First-principles data

Q: What does r²SCAN give for orthorhombic CuSeS (Pmn2₁)?
A: The mean Bader basin volume (Cu) is 11.5 Å³, the mean Bader basin volume (Se) is 22.0 Å³ and the mean Bader basin volume (S) is 20.3 Å³.

Task: estimate the r2SCAN+rVV10 result for K5AsS4Br2 (Amm2).
Answer: mean Bader basin volume (K) 22.0 Å³, mean Bader basin volume (As) 14.5 Å³, mean Bader basin volume (S) 37.2 Å³ and mean Bader basin volume (Br) 44.4 Å³

Q: What does r²SCAN give for monoclinic cesium tin tungsten oxide Cs₂SnW₃O₁₂ (C2)?
A: The mean Bader basin volume (Cs) is 36.4 Å³, the mean Bader basin volume (Sn) is 9.7 Å³, the mean Bader basin volume (W) is 8.8 Å³ and the mean Bader basin volume (O) is 14.4 Å³.

Q: What does r²SCAN give for Li2Y2Ge3 (Cmcm)?
A: The mean Bader basin volume (Li) is 3.3 Å³, the mean Bader basin volume (Y) is 17.1 Å³ and the mean Bader basin volume (Ge) is 31.0 Å³.

Task: estimate the r2SCAN+rVV10 result for orthorhombic tungstyl chloride (Pmc2₁).
Answer: mean Bader basin volume (W) 9.7 Å³, mean Bader basin volume (O) 14.3 Å³ and mean Bader basin volume (Cl) 32.3 Å³

Task: estimate the r²SCAN result for rhombohedral europium niobium vanadium oxide EuNb₂V₂O₁₁ (R3̄m).
Answer: mean Bader basin volume (Eu) 17.9 Å³, mean Bader basin volume (Nb) 9.1 Å³, mean Bader basin volume (V) 7.6 Å³ and mean Bader basin volume (O) 16.2 Å³

Q: What does r2SCAN+rVV10 give for Cr2Se2IBr (Pmm2)?
A: The mean Bader basin volume (Cr) is 10.7 Å³, the mean Bader basin volume (Se) is 27.0 Å³, the mean Bader basin volume (I) is 42.8 Å³ and the mean Bader basin volume (Br) is 34.7 Å³.

Q: What does r2SCAN+rVV10 give for monoclinic radium strontium selenide RaSr₄Se₅ (C2/m)?
A: The mean Bader basin volume (Ra) is 31.1 Å³, the mean Bader basin volume (Sr) is 20.0 Å³ and the mean Bader basin volume (Se) is 42.2 Å³.

Task: estimate the r2SCAN+rVV10 result for monoclinic VP₅O₁₅ (P2₁/m).
Answer: mean Bader basin volume (V) 6.7 Å³, mean Bader basin volume (P) 2.9 Å³ and mean Bader basin volume (O) 16.6 Å³

Task: estimate the r²SCAN result for monoclinic CaAgC₂O₆ (C2/c).
Answer: mean Bader basin volume (Ag) 16.8 Å³, mean Bader basin volume (Ca) 12.1 Å³, mean Bader basin volume (C) 3.2 Å³ and mean Bader basin volume (O) 14.6 Å³

Q: What does r²SCAN give for Rb4B9Se9 (P-1)?
A: The mean Bader basin volume (Rb) is 30.9 Å³, the mean Bader basin volume (B) is 7.4 Å³ and the mean Bader basin volume (Se) is 39.1 Å³.

Task: estimate the r2SCAN+rVV10 result for tetragonal Ba₁₀Sb₄O₃ (I4/mmm).
Answer: mean Bader basin volume (Ba) 28.8 Å³, mean Bader basin volume (Sb) 56.3 Å³ and mean Bader basin volume (O) 15.9 Å³

Task: estimate the r²SCAN result for orthorhombic LiKSb₂S₄ (Cmcm).
Answer: mean Bader basin volume (K) 21.2 Å³, mean Bader basin volume (Li) 3.3 Å³, mean Bader basin volume (Sb) 20.7 Å³ and mean Bader basin volume (S) 30.6 Å³

Task: estimate the r²SCAN result for monoclinic Mg-Mn-Al compound Mg₁₇MnAl₁₁ (Cm).
Answer: mean Bader basin volume (Mg) 8.2 Å³, mean Bader basin volume (Mn) 37.8 Å³ and mean Bader basin volume (Al) 35.5 Å³

Task: estimate the r²SCAN result for CuHg2GaS4 (I-4).
Answer: mean Bader basin volume (Cu) 14.0 Å³, mean Bader basin volume (Hg) 24.4 Å³, mean Bader basin volume (Ga) 12.8 Å³ and mean Bader basin volume (S) 25.1 Å³

Task: estimate the r2SCAN+rVV10 result for orthorhombic copper tantalum selenide CuTa₂Se₅ (Cmcm).
Answer: mean Bader basin volume (Cu) 12.4 Å³, mean Bader basin volume (Ta) 13.3 Å³ and mean Bader basin volume (Se) 28.2 Å³

Q: What does r2SCAN+U give for orthorhombic thallium plutonium tungsten oxide TlPuWO₆ (Imma)?
A: The mean Bader basin volume (Tl) is 35.6 Å³, the mean Bader basin volume (Pu) is 14.7 Å³, the mean Bader basin volume (W) is 8.5 Å³ and the mean Bader basin volume (O) is 15.5 Å³.

Task: estimate the r2SCAN+rVV10 result for Rb2ZrCl8 (C2/m).
Answer: mean Bader basin volume (Rb) 29.1 Å³, mean Bader basin volume (Zr) 11.6 Å³ and mean Bader basin volume (Cl) 32.9 Å³

Q: What does r2SCAN+rVV10 give for Pt2Te3S (C2/m)?
A: The mean Bader basin volume (Pt) is 19.4 Å³, the mean Bader basin volume (Te) is 30.6 Å³ and the mean Bader basin volume (S) is 25.8 Å³.

Q: What does r2SCAN+rVV10 give for Tl4CeS4 (C2/m)?
A: The mean Bader basin volume (Tl) is 30.1 Å³, the mean Bader basin volume (Ce) is 18.6 Å³ and the mean Bader basin volume (S) is 27.8 Å³.

Q: What does r²SCAN give for rhombohedral Mg-Au-Ga-Sn compound Mg₂Au₄GaSn (R3̄m)?
A: The mean Bader basin volume (Mg) is 5.8 Å³, the mean Bader basin volume (Au) is 25.1 Å³, the mean Bader basin volume (Ga) is 13.8 Å³ and the mean Bader basin volume (Sn) is 20.4 Å³.

Q: What does r²SCAN give for monoclinic Ba-Rh-Pd-Ag compound Ba₈RhPdAg₂ (P2/m)?
A: The mean Bader basin volume (Ba) is 44.8 Å³, the mean Bader basin volume (Rh) is 47.7 Å³, the mean Bader basin volume (Pd) is 49.5 Å³ and the mean Bader basin volume (Ag) is 55.6 Å³.

Task: estimate the r²SCAN result for tetragonal Sc-Pt-Ag compound Sc₂Pt₂Ag (P4/mbm).
Answer: mean Bader basin volume (Sc) 10.4 Å³, mean Bader basin volume (Pt) 25.0 Å³ and mean Bader basin volume (Ag) 21.7 Å³

Q: What does r2SCAN+rVV10 give for monoclinic La₂IBr₂ (C2/m)?
A: The mean Bader basin volume (La) is 26.3 Å³, the mean Bader basin volume (I) is 46.9 Å³ and the mean Bader basin volume (Br) is 33.0 Å³.

Q: What does r²SCAN give for orthorhombic Sc-Cr-Ru compound Sc₅CrRu₆ (Immm)?
A: The mean Bader basin volume (Sc) is 9.8 Å³, the mean Bader basin volume (Cr) is 11.3 Å³ and the mean Bader basin volume (Ru) is 21.3 Å³.

Q: What does r²SCAN give for orthorhombic palladium gold arsenide Pd₆Au₅As (Immm)?
A: The mean Bader basin volume (Pd) is 15.1 Å³, the mean Bader basin volume (Au) is 17.9 Å³ and the mean Bader basin volume (As) is 13.6 Å³.

Task: estimate the r2SCAN+rVV10 result for C4H8N4 (P21/c).
Answer: mean Bader basin volume (C) 8.4 Å³, mean Bader basin volume (H) 5.4 Å³ and mean Bader basin volume (N) 13.7 Å³

Q: What does r²SCAN give for orthorhombic Sc₂TlIO₈ (Cmmm)?
A: The mean Bader basin volume (Tl) is 15.6 Å³, the mean Bader basin volume (Sc) is 8.7 Å³, the mean Bader basin volume (I) is 8.2 Å³ and the mean Bader basin volume (O) is 13.5 Å³.

Task: estimate the r²SCAN result for orthorhombic SnSc₄CSb (Cmcm).
Answer: mean Bader basin volume (Sc) 11.9 Å³, mean Bader basin volume (Sn) 41.8 Å³, mean Bader basin volume (C) 16.6 Å³ and mean Bader basin volume (Sb) 41.2 Å³

Task: estimate the r2SCAN+rVV10 result for monoclinic indium iridium bromide InIrBr₆ (C2).
Answer: mean Bader basin volume (In) 15.4 Å³, mean Bader basin volume (Ir) 16.2 Å³ and mean Bader basin volume (Br) 32.9 Å³

Task: estimate the r²SCAN result for orthorhombic scandium ruthenium antimonide Sc₆Ru₅Sb (Immm).
Answer: mean Bader basin volume (Sc) 10.3 Å³, mean Bader basin volume (Ru) 23.6 Å³ and mean Bader basin volume (Sb) 27.0 Å³

Task: estimate the r²SCAN result for La3Si2 (Immm).
Answer: mean Bader basin volume (La) 26.8 Å³ and mean Bader basin volume (Si) 29.8 Å³